First-principles data

wolframite-type MoNiO$_4$ (space group #13), $\mathrm{Si_{O}}$ defect (next to 2 Mo and 1 Ni), 1 in 32 by r2SCAN meta-GGA (remark: not the ground state) -> net spin moment of the cell 12 μB, largest spin moment on one atom 1.595 μB
WTa$_2$Zr$_2$C$_5$ (space group #12), $\mathrm{Hf_{Zr}}$ defect, 1 in 6 by TM -> density of states within about 0.4 eV of the Fermi level 0.277 states/eV per atom
SrThBr6 (space group Pmma) by rVV10 -> formation energy -2.19 eV/atom
MnCa$_2$Br$_6$, neutral $\mathrm{Mn_{Ca}}$ defect in a sheet, 27-atom cell, from the pure elements by r2SCAN meta-GGA -> formation energy 3.24 eV